Simulation summary

bilayer of boron phosphide on WSSe (S-W-Se from the bottom) in AbA Ba stacking, stacking listed bottom to top, anions in uppercase, layers strained to a common in-plane lattice constant; rev-vdW-DF2 with spin-orbit coupling (remark: not checked against measurements); Ev(K) vs. top-surface vacuum level: -5.001 eV; wavefunction weight on layer 1 from the bottom at the valence band edge Ev: 100 %; wavefunction weight on layer 2 from the bottom at the valence band edge Ev: 0.00 %; CB edge position (K point) vs. top vacuum level: -4.388 eV; projected weight of the lowest-energy conduction band state on layer 1 from the bottom: 7 %; projected weight of the lowest-energy conduction band state on layer 2 from the bottom: 93 %
gallium(III) phosphide (F-43m, #216), Zn interstitial at the P-core Lomer dislocation, Burgers vector 1/2⟨110⟩, line along ⟨110⟩, glide plane (001), core structure: 5/7 ring, one defect per 15.4 Å of line; DFT (r2SCAN) (remark: this method missed its lab check in Si; may be much too strong, as the cell's other dislocations add to the shear; the crystal between the cell's cores is strongly sheared); Eb to the dislocation (Eb > 0 attractive), EF at midgap, q_core = 0, q_bulk = +2: 1.67 eV; defect–dislocation interaction energy at defect charge q = +2, with attraction counted as positive: 0.12 eV; defect–dislocation interaction energy at defect charge q = 0, with attraction counted as positive: 1.72 eV
amorphous InGaZnO_x (In/Ga/Zn molar ratio 3/1/1), O atom (bonded to 2 In and 1 Ga; 3.35 Å from the defect) at interstitial H (charge +1; as a hydroxyl; nearest metals In at 2.6 Å, Ga at 2.7 Å, In at 2.7 Å, In at 2.8 Å and In at 2.8 Å); DFT (r2SCAN) (remark: such values missed their lab check; a learned potential made the glass); ¹⁷O quadrupolar coupling constant C_Q: 5.88 MHz; quadrupolar asymmetry parameter ηQ: 0.45
amorphous In-Zn oxide (In:Zn = 1:5), Zn atom (bonded to 5 O; 3.69 Å from the defect) at an O vacancy (charge 0; the missing O was bonded to 2 In and 2 Zn; nearest metals In at 1.5 Å, Zn at 2.0 Å, In at 2.5 Å, Zn at 2.5 Å and Zn at 3.3 Å); LAK on r²SCAN geometries (remark: such values missed their lab check; a learned potential made the glass; includes a lasting rearrangement of the glass); nuclear quadrupole coupling constant C_Q of ⁶⁷Zn: -22.7 MHz
bare m-ZrO2(-111) surface, Co atom (bonded to 7 C, and to Zr of the surface) of intact adsorbed CoCp(CO)2, surface coverage 0.75 nm⁻²; r²SCAN+rVV10; minimum Co–C bond length: 1.66 Å; largest bonded Co–C distance: 2.11 Å; length of the Co-Zr bond to the substrate: 3.34 Å; perpendicular height above the outermost heavy atom of the adsorbate-free substrate: 1.9 Å
the reaction MoO2Br2* → MoO2Br* + Br* on Mo(321) precovered with 12.6 NH per nm², 1.11 nm² cell; harmonic transition-state theory on optB88-vdW//rev-vdW-DF2 (remark: the same calculation in rev-vdW-DF2 missed its lab check on clean surfaces' barriers; may be too fast, as any rise to the separated fragments isn't counted); log₁₀ of the reaction probability per gas-surface collision at 300 °C, without blocking by the layer: 0.0
reaction Ni(Me-amd)2* + H* → Ni(Me-amd)* + HMe-amd* on Ni/Si-terminated NiSi(111) precovered with 2.6 H per nm², 1.54 nm² cell, HMe-amd: N,N'-dimethylacetamidine, Me-amd: N,N'-dimethylacetamidinate; RPBE//rev-vdW-DF2 (remark: the clean surface's cell may differ in width); transition-state destabilisation relative to the clean surface, both energies referenced to the gas (positive = less stable): 0.49 eV
amorphous InGaZnO_x (In/Ga/Zn molar ratio 4/1/1), O atom (bonded to 3 In; to 3 In and 1 Ga without the defect; 2.87 Å from the defect) at an O vacancy with one H 4.2 Å away (charge -1; as H on metal; the missing O was bonded to 1 In and 2 Ga; the metals nearest to the vacant site are Zn at 1.7 Å, In at 1.8 Å, In at 2.3 Å, In at 2.4 Å and Ga at 3.5 Å); HSE06 on r²SCAN geometries (remark: such values missed their lab check; a learned potential made the glass; metals trap two of the electrons, and in HSE06 such forms are almost never as stable as charge +1; the sign means little, as η is near 1); ¹⁷O quadrupolar coupling constant C_Q: 3.35 MHz